Within r²SCAN+rVV10, dicarbonyl(cyclopentadienyl)(ethyl)ruthenium adsorbed on a full inhibitor layer of acetylacetone (enol) (bound by Hacac → C5H7O2* + ½ H2; 2.5 per nm²), less one molecule per cell, on bare Ru(0001) (1.57 nm² cell) (remark: it binds more strongly between the inhibitors) is found to have a shortest hydrogen–ruthenium distance, from the molecule to the surface of 2.79 Å, an elevation of the precursor's Ru above the highest non-hydrogen atom of the undisturbed layer of 2.6 Å and a sum of the Bader net atomic charges over the adsorbed molecule of -0.02 e.